{"formula": "Ga2Ag3Ca", "sg": "#65", "xc": "LDA", "density of states within about 0.2 eV of the Fermi level [states/eV per atom]": 0.332}